DFT results

| compound | space group | functional | result |
|---|---|---|---|
| orthorhombic ordered W0.5Mo0.5B2 | Pmmn, No. 59 | r2SCAN | heat of formation -0.36 eV/atom |
| rhombohedral Ni3GeO6 | R-3, No. 148 | r2SCAN+U | bulk modulus K 214 GPa |
| ScTiN2 | P4/mmm | r2SCAN | bulk modulus K 251 GPa |
| monoclinic Ni4VO4(PO4)F2 | P2_1/c, No. 14 | r2SCAN+U | bulk modulus K 124 GPa |